DFT results

Q: What does DFT-r2SCAN give for orthorhombic Hf₂Ni₃Bi₃ (Imm2, orthorhombic)?
A: The net moment is 0.00 μB per atom.

Task: estimate the strained cells' stresses (r2SCAN+rVV10) result for PdGeS3 (Pmma) (temperature: 300, carriers: holes, doping: 19).
Answer: longitudinal modulus, as AMSET was given it 54 GPa